r2SCAN meta-GGA run on FrDy₂AlO₅ (Pnma) finished: ΔE_f = -3.2 eV/atom
r2SCAN meta-GGA run on Co₇Ge (Pm-3) finished: ΔE_f = 0.1 eV/atom
r2SCAN meta-GGA run on Ca₂GaSnN₃ (Pnma) finished: ΔE_f = -0.8 eV/atom
r2SCAN meta-GGA run on Al₂NbO₅ (P-1) finished: ΔE_f = -3.0 eV/atom
r2SCAN meta-GGA run on ScMg₂Si₂ (P2₁/c) finished: ΔE_f = -0.4 eV/atom
r2SCAN meta-GGA run on LiFe2NbO6 (Pbcn) finished: ΔE_f = -2.2 eV/atom
r2SCAN+U run on MnFeIn₂O₆ (Pnma) finished: ΔE_f = -1.9 eV/atom
r2SCAN meta-GGA run on Cu2Ti2O5 (C2) finished: ΔE_f = -2.3 eV/atom
r2SCAN meta-GGA run on Li₅NbO₄ (P2₁/m) finished: ΔE_f = -2.2 eV/atom
r2SCAN+rVV10 run on Bi₂Mg₈Te₅ (C2) finished: ΔE_f = -0.7 eV/atom
r2SCAN+rVV10 run on Zr₁₁P₄S₂₄ (C2/m) finished: ΔE_f = -1.5 eV/atom
r2SCAN meta-GGA run on Zn3PtO5 (Pbam) finished: ΔE_f = -1.3 eV/atom